{"formula": "LaRh₆Sn₄", "sg": "#187", "xc": "HSEsol", "mean density of states in a window of roughly ±0.4 eV centred on E_F [states/eV per atom]": 0.329}
{"formula": "α-uranium(VI) oxide", "sg": "#164", "xc": "r²SCAN+D3(BJ)", "E_form [eV per atom]": -3.17, "measured": "UO3 (monoclinic): formation enthalpy -1225 kJ/mol, or -3.174 eV/atom (298 K)"}
{"formula": "Zr₃Ru₂Si₄(010)", "sg": "#12", "case": "6.0 Å film", "xc": "HSE12", "remark": "doubtful: it includes the strain energy of another functional's geometry", "surface energy σ [J m-2]": 2.27}
{"formula": "Sc₃AsTe₃(010)", "sg": "#11", "case": "3.9 Å film", "xc": "HSE06", "calculated energy band gap [eV]": 1.60}
{"formula": "BaPd₂InGe(100)", "sg": "#129", "case": "9.0 Å film", "xc": "r2SCAN", "remark": "doubtful", "mean density of states in a window of roughly ±0.2 eV centred on E_F [states/eV per atom]": 0.706}
{"formula": "V₃N₂", "sg": "#167", "xc": "PBEsol", "bulk modulus B_0 [GPa]": 304}
{"formula": "ZrSn3S7Te", "sg": "P3m1", "case": "neutral Te-on-Sn antisite (site 3 of 3), 36-atom cell, from the pure elements", "xc": "rVV10", "formation energy E_f [eV]": 1.42}
{"formula": "LaBiAl₂O₆", "sg": "#44", "case": "P(O) defect (site 2 of 3), 16.7% P", "xc": "WC", "remark": "doubtful", "net spin magnetic moment per cell [μ_B]": 0.157, "largest local magnetic moment (spin contribution) [μ_B]": 0.044}
{"formula": "stannite Cu2HgSnSe4", "sg": "I-42m", "case": "Si substituting for Sn, 1 in 5", "xc": "r²SCAN+rVV10", "ΔE_sub [eV]": -0.07}
{"formula": "Sc₂PtSn", "sg": "#11", "case": "Pt(Sn)⁰ defect, 32-atom cell, from the pure elements", "xc": "MACE-MPA-0 (machine-learned potential)", "formation energy E_f [eV]": -0.69}
{"formula": "Cu3AsSe4", "sg": "I-42m", "xc": "vdW-DF3-opt2", "mean density of states in a window of roughly ±0.4 eV centred on E_F [states/eV per atom]": 0.442}
{"formula": "HfRh₂Ga", "sg": "#139", "xc": "mTASK", "mean density of states in a window of roughly ±0.4 eV centred on E_F [states/eV per atom]": 0.236}
{"formula": "MgIrP", "sg": "#14", "case": "Fe(Ir) defect, 1 in 8", "xc": "r²SCAN+rVV10", "ΔE_sub [eV]": 1.30}
{"formula": "Pt₃Se₄", "sg": "#166", "xc": "r²SCAN+rVV10", "mean density of states in a window of roughly ±0.4 eV centred on E_F [states/eV per atom]": 0.318}
{"formula": "FePdSb₄(010)", "sg": "#14", "case": "6.4 Å film", "xc": "HSE06", "remark": "doubtful: the cells may differ in a second way, such as a distortion that only some of them made, so their differences needn't come from the stated change", "mean density of states in a window of roughly ±0.2 eV centred on E_F [states/eV per atom]": 0.134}
{"formula": "FePd4Co4", "sg": "C2/m", "xc": "PBEsol", "mean density of states in a window of roughly ±0.4 eV centred on E_F [states/eV per atom]": 0.967, "spin polarisation near the Fermi level [%]": -68.77, "largest local magnetic moment (spin contribution) [μ_B]": 3.059}